DFT results

According to r2SCAN meta-GGA, hexagonal YMgAg in #189 has a phonon free energy Fph(50 K) of 24 meV atom⁻¹, a phonon free energy Fph(100 K) of 19 meV atom⁻¹, a phonon free energy Fph(200 K) of -5 meV atom⁻¹, a phonon free energy Fph(298 K) of -40 meV atom⁻¹, a phonon free energy Fph(600 K) of -192 meV atom⁻¹ and a phonon free energy Fph(1000 K) of -453 meV atom⁻¹.
At the r2SCAN meta-GGA level, monoclinic Cu2HfTe2Se in #12 shows a phonon free energy Fph(50 K) of 23 meV atom⁻¹, a phonon free energy Fph(100 K) of 17 meV atom⁻¹, a phonon free energy Fph(200 K) of -7 meV atom⁻¹, a phonon free energy Fph(298 K) of -43 meV atom⁻¹, a phonon free energy Fph(600 K) of -197 meV atom⁻¹ and a phonon free energy Fph(1000 K) of -461 meV atom⁻¹.
At the r2SCAN meta-GGA level, monoclinic GdNbO4 in #15 shows a phonon free energy Fph(50 K) of 66 meV atom⁻¹, a phonon free energy Fph(100 K) of 64 meV atom⁻¹, a phonon free energy Fph(200 K) of 55 meV atom⁻¹, a phonon free energy Fph(298 K) of 37 meV atom⁻¹, a phonon free energy Fph(600 K) of -52 meV atom⁻¹ and a phonon free energy Fph(1000 K) of -225 meV atom⁻¹.
According to r2SCAN+U, hexagonal Ni2Mo3O8 in #186 has a phonon free energy Fph(50 K) of 74 meV atom⁻¹, a phonon free energy Fph(100 K) of 73 meV atom⁻¹, a phonon free energy Fph(200 K) of 66 meV atom⁻¹, a phonon free energy Fph(298 K) of 53 meV atom⁻¹, a phonon free energy Fph(600 K) of -23 meV atom⁻¹ and a phonon free energy Fph(1000 K) of -177 meV atom⁻¹.
At the r2SCAN meta-GGA level, cubic Li2ZnCl4 in #227 shows a phonon free energy Fph(50 K) of 34 meV atom⁻¹, a phonon free energy Fph(100 K) of 31 meV atom⁻¹, a phonon free energy Fph(200 K) of 13 meV atom⁻¹, a phonon free energy Fph(298 K) of -15 meV atom⁻¹, a phonon free energy Fph(600 K) of -142 meV atom⁻¹ and a phonon free energy Fph(1000 K) of -371 meV atom⁻¹.
According to r2SCAN meta-GGA, monoclinic NbP2 in #12 has a phonon free energy Fph(50 K) of 52 meV atom⁻¹, a phonon free energy Fph(100 K) of 51 meV atom⁻¹, a phonon free energy Fph(200 K) of 42 meV atom⁻¹, a phonon free energy Fph(298 K) of 24 meV atom⁻¹, a phonon free energy Fph(600 K) of -69 meV atom⁻¹ and a phonon free energy Fph(1000 K) of -251 meV atom⁻¹.
According to r2SCAN+U, rhombohedral Sc2AlMoO6 in #146 has a phonon free energy Fph(50 K) of 73 meV atom⁻¹, a phonon free energy Fph(100 K) of 72 meV atom⁻¹, a phonon free energy Fph(200 K) of 67 meV atom⁻¹, a phonon free energy Fph(298 K) of 54 meV atom⁻¹, a phonon free energy Fph(600 K) of -19 meV atom⁻¹ and a phonon free energy Fph(1000 K) of -170 meV atom⁻¹.
According to r2SCAN meta-GGA, orthorhombic Fe5B2 in #65 has a phonon free energy Fph(50 K) of 64 meV atom⁻¹, a phonon free energy Fph(100 K) of 63 meV atom⁻¹, a phonon free energy Fph(200 K) of 55 meV atom⁻¹, a phonon free energy Fph(298 K) of 39 meV atom⁻¹, a phonon free energy Fph(600 K) of -45 meV atom⁻¹ and a phonon free energy Fph(1000 K) of -213 meV atom⁻¹.